DFT results

Q: What does DFT (r2SCAN) give for tetragonal SnRh12Mo2Ge (I4/mmm, No. 139)?
A: The density of electronic states g(E) within roughly 0.4 eV on either side of the Fermi level is 0.662 states/eV per atom and the ΔH_mix relative to MoRh6Sn (P4/mmm) and MoRh6Ge (P4/mmm) is 6.687 meV atom⁻¹.

Task: estimate the r²SCAN+rVV10 result for a substitutional palladium impurity at the platinum site (next to 10 Pt and 2 Sc) in cubic Pt7Sc (Fm-3m, No. 225) (1 out of 28).
Answer: density of electronic states g(E) within roughly 0.4 eV on either side of the Fermi level 0.888 states/eV per atom

Q: What does DFT-PBEsol give for a substitutional arsenic impurity at the germanium site (site 1 of 4) in rhombohedral Ge2Si3C2 (R3m, No. 160) (1 out of 12) (remark: doubtful: it relaxed to a cell whose proportions differ from the given one's by over 8%)?
A: The density of electronic states g(E) within roughly 0.4 eV on either side of the Fermi level is 0.183 states/eV per atom.

Q: What does WC give for La2Ir2Al3 (C2/m)?
A: The density of electronic states g(E) within roughly 0.4 eV on either side of the Fermi level is 0.628 states/eV per atom.

Task: estimate the DFT-PBEsol result for a neutral Ru interstitial in SrCaRu2Ge2 (P4mm) (24-atom cell).
Answer: density of electronic states g(E) within roughly 0.4 eV on either side of the Fermi level 0.540 states/eV per atom

Task: estimate the HSE06+D3(BJ) result for a substitutional molybdenum impurity at the tungsten site (site 1 of 3) in trigonal W3TaSe7Te (P3m1, No. 156) (x_Mo = 16.7%) (remark: doubtful: the cells may be in different spin or electronic states, so their differences needn't come from the stated change).
Answer: density of electronic states g(E) within roughly 0.4 eV on either side of the Fermi level 0.128 states/eV per atom

Q: What does hybrid DFT (HSE06) give for a substitutional arsenic impurity at the tin site (site 2 of 3) in tetragonal Sn7Pd5 (I4mm, No. 107) (1 out of 21)?
A: The density of electronic states g(E) within roughly 0.4 eV on either side of the Fermi level is 0.316 states/eV per atom.

Q: What does vdW-DF2 give for hexagonal CuNiCo4 (P-6, No. 174)?
A: The density of electronic states g(E) within roughly 0.4 eV on either side of the Fermi level is 1.076 states/eV per atom, the spin polarization near EF is -66.34 % and the highest spin magnetic moment among all atomic sites is 1.603 μB.